Computed values

compound; symmetry; case; functional; remark; result
removal of CH from gaseous HCNH to leave NH; -; parent molecule: iminomethyl radical; ωB97M-V//ωB97X-D3(BJ); not checked against measurements; bond dissociation energy D_0 6.98 eV
the gas-phase reaction Ba(NEtMe)2 → BaH(NEtMe) + MeN=CHMe; -; -; ωB97M-V//PBE0-D3(BJ); "not checked against measurements; the saddle lies below the separated products"; "enthalpy of activation at 298 K (one step) 84.8 kJ/mol; single-step Gibbs free energy barrier at 298 K and 1 bar 84 kJ/mol; single-step Gibbs free energy barrier at 500 K and 1 bar 83 kJ/mol; single-step Gibbs free energy barrier at 700 K and 1 bar 82 kJ/mol"
hydroxylated α-quartz SiO₂(0001) (9.7 geminal silanols/nm²); -; ordered monolayer of the silanetriol C11H26O3Si (O-H* + R-Si(OH)3 → O-Si(OH)2R* + H2O, R = undecyl), 4.87 molecules per nm², 1 per cell; r2SCAN+rVV10 on rev-vdW-DF2 geometries; "this kind of calculation missed its lab check; such changes were mostly too negative; the silanes aren't cross-linked; includes a rearrangement of the surface"; ΔΦ (vacuum level shift, no band bending) -1.32 eV
bare Si(001)-2×1 surface; -; reaction BH3(g) → BH2* + H* (dissociative adsorption) at facing atoms of two dimer rows (bare Si and bare Si), 2.36 nm² cell; r2SCAN+rVV10; "this method missed its lab check on barriers; the path was followed in a higher electronic state"; "Ea from the adsorbed state 0.60 eV; apparent barrier referenced to separated reactants -0.75 eV; reverse reaction barrier 1.83 eV"
bare W(110); -; "reaction Hf(MeCp)2Me(OMe) → C14H19HfO* + H* (by C-H scission; Hf(MeCp)2Me(OMe) = methoxo(methyl)bis(methylcyclopentadienyl)hafnium) at a full inhibitor layer of bis(dimethylamino)dimethylsilane (bound by SiMe2(NMe2)2 → SiC4H12N* + C2H6N*; 1.3 per nm²), 1.48 nm² cell, gas at 10 Pa"; transition-state theory on optB88-vdW//r2SCAN+rVV10; "not checked against measurements; assumes that the H is carried off; the inhibitors move aside, over an unknown barrier; with estimated vibrations"; "log10 of the net turnover frequency in s⁻¹ at 150 °C, neglecting competing reactions -7.4; log10 of the net turnover frequency in s⁻¹ at 250 °C, neglecting competing reactions -6.8; log10 of the net turnover frequency in s⁻¹ at 350 °C, neglecting competing reactions -6.4"
reduced-density amorphous InGaZnO₄ (ρ = 5.53 g cm⁻³); -; "In atom (neighbours O at 2.10, 2.11, 2.11, 2.15 and 2.23 Å; nearest metal Zn at 3.03 Å; 5.03 Å from the defect) at an O vacancy (charge +1; the missing O was bonded to 3 In and 1 Ga; nearest metals In at 1.8 Å, Ga at 2.0 Å, In at 2.5 Å, In at 2.6 Å and Zn at 3.2 Å)"; HSE06 on r2SCAN geometries; "a learned potential made the glass; this form is never the stable one in HSE06"; "s-like net spin within the atom's PAW radius 0.005 electrons; p-orbital spin population in the atom's PAW sphere 0.003 electrons; nd↑ − nd↓ in the atom's PAW sphere 0.001 electrons"
Ir(111), with a quarter layer of O in fcc hollows (2×2); -; "surface Ir atom (bonded to 9 Ir, and to C of the adsorbate; 1.1 Å below the adsorbate-free surface's top heavy atom; one of 2 alike) beside reacted InMe3 (split into CH3In (on Ir) and 2 × CH3 (on Ir)), coverage 0.98 per nm²"; r2SCAN+rVV10; other products may be lower; "Ir-Ir bond length (min) 2.70 angstrom; Ir-Ir bond length (max) 2.77 angstrom; Ir–C(ads) bond length 2.11 angstrom"
NHNH* dissociation to NHN* + H* at the (101̄5) surface of ruthenium; -; -; optB88-vdW//rev-vdW-DF2; the same calculation in rev-vdW-DF2 missed its lab check; "activation energy from the adsorbed reactant 1.05 eV; transition-state energy referenced to the vapour-phase reactant -2.02 eV"
gas-phase reaction SiCl(OiPr)3 → SiCl(OiPr)2 + OiPr; -; -; ωB97M(2)//PBE0-D3(BJ); not checked against measurements; BDE_298 525.2 kJ/mol
the gas-phase dissociation HfI4⁻ → HfI3 + I⁻; -; -; ωB97M-V//ωB97X-D3(BJ); not checked against measurements; E_diss at 0 K 2.40 eV
gas-phase reaction Hf(N(CH3)2)3Cp + HOSiH2OSiH2OH → Hf(OSiH2OSiH2OH)(N(CH3)2)3 + CpH; -; "path: proton relay through the neighboring OH; second reactant: a molecular model of a pair of neighbouring silanols; surface modeled: silica"; ωB97M-V//ωB97X-D3(BJ); -; "κ_Eck at 100 °C for the highest-lying TS 2.6; κ_Eck at 200 °C for the highest-lying TS 1.8; κ_Eck at 300 °C for the highest-lying TS 1.5; κ_Eck at 400 °C for the highest-lying TS 1.3"
nickel monosilicide; Pnma, No. 62; Co_Si, rich limits set by the pure elements or spontaneous vacancies, ignoring other compounds; r2SCAN; not checked against measurements; "defect formation energy of dissolved Co, Ni-rich chemical potentials, bulk Co reference 0.52 eV; defect formation energy of dissolved Co, Si-rich chemical potentials, bulk Co reference 1.47 eV"
aminated (001) surface of monoclinic HfO₂ with bridging NH₂ and OH densities of 3.8 and 3.8 nm⁻², respectively; -; aniline adsorbed, 1.06 nm² cell; r2SCAN+rVV10; the slab has a lower form; "d(N_ads–Hf_surf), shortest 2.55 angstrom; d(H_ads–O_surf), shortest 2.04 angstrom; net Bader charge of the adsorbed molecule 0.04 e"
Si(001)-(2×1):H surface with SB steps of the rebonded type, bare only at the reaction site; -; "reaction Ge2H6(g) → GeH3* + GeH3* (dissociative adsorption; GeH3 goes to the Ge atom and GeH3 to the Si atom) at two neighbouring rebonded atoms at a step's foot (bare Si and bare Ge), 4.73 nm² cell"; HSE06-D3(BJ)//r2SCAN+rVV10; "not checked against measurements; other bonds change too; the product isn't quite the equation's"; reaction energy relative to the separated reactants -1.43 eV
pristine TiN(100); -; Cl atom (bonded to Ti of the surface) of reacted SiH2Cl2 (split into ClH2Si (on Ti) and Cl (on Ti)), coverage 0.86 per nm²; r2SCAN ΔSCF on r2SCAN+rVV10 geometries; "its lab check passed, but had no case like this; other products may be lower"; Cl 2p3/2 binding energy (referenced to the Fermi level, calibrated to one measured line) 198.01 eV
isolated neutral Be–Nb diatomic system; -; lowest electronic state found, spin-unrestricted; scalar-relativistic r2SCAN; -; "expectation value of S² at a separation of 1.4 Å 0.94; expectation value of S² at a separation of 1.5 Å 0.97; expectation value of S² at a separation of 1.6 Å 4.02; expectation value of S² at a separation of 1.8 Å 9.04; expectation value of S² at a separation of 2 Å 9.05; expectation value of S² at a separation of 2.2 Å 9.07"
dissociation of adsorbed cyclo[CCHCH(O)CHCHCH] into cyclo[CCCH(O)CHCHCH]* and H* on Rh(211); -; -; RPBE//rev-vdW-DF2; not checked against measurements; reaction energy for separately adsorbed reactants and products -0.24 eV
the product complex of the gas-phase ligand exchange Ti(CH3)2Cp2 + AlH3 → TiH(CH3)Cp2 + AlH2(CH3); -; singlet; r2SCAN-D4//ωB97X-D3(BJ); not checked against measurements; enthalpy change from the free reactants at 298 K -125.8 kJ/mol
bare (110)-oriented molybdenum surface; -; C atom (bonded to 2 H and 2 C, and to Mo of the surface) of intact adsorbed butanal, coverage 0.89 per nm²; PBEsol ΔSCF on r2SCAN+rVV10 geometries; not checked against measurements; core-level C 1s binding-energy shift (relative to C bonded to 2 H and 2 C in gaseous butanal, 1.50 and 1.52 Å from its heavy neighbours, after adding the adsorbate-free surface's work function) -1.33 eV
reaction GeH₂Cl(g) → GeH₂(g) + Cl(g); -; -; PBE0-D3(BJ)//ωB97X-D3(BJ); not checked against measurements; bond dissociation energy D_0 3.14 eV
a-InZnO (In:Zn = 1:1); -; In atom (bonded to 6 O at 2.14 to 2.32 Å), defect-free, quenched sample 1; r2SCAN; "such values missed their lab check, which had only other elements; a learned potential made the glass"; "¹¹⁵In quadrupolar coupling constant C_Q 23 MHz; ηQ 0.68"
polar orthorhombic HfO₂ (space group 29) with a cation-site Ce fraction of 6.25%; -; (111) film at -1% biaxial strain, one quasi-random Hf30Ce2O64 cell, uniform polarization reversal with the polar and spacer layers swapping roles; r2SCAN; "the same calculation in r2SCAN+rVV10 missed its lab check; another path to the same state is lower; real films switch at far lower fields"; "Ec,int from the path's maximum slope, forward direction 12.4 MV/cm; intrinsic coercive field for backward switching, from the steepest slope of the energy path 12.4 MV/cm"
bare tetragonal W2N(001), of the β-Mo2N type; -; reaction H2 → H* + H* (on the surface's metal atoms), 1.46 nm² cell; optB88-vdW//r2SCAN+rVV10; "not checked against measurements; its electronic state is in doubt; the slab has a lower form"; ΔE, separated reactants → adsorbed products, annealed surface -1.13 eV
Cl₂ on Ge(100)-(2×1) with each dimer atom capped by a single H; -; coverage 0.78 per nm², intact; ωB97M-V//r2SCAN+rVV10; "not checked against measurements; at best metastable, as a reacted form is lower in r2SCAN+rVV10"; adsorption energy, negative when adsorption is favourable -0.08 eV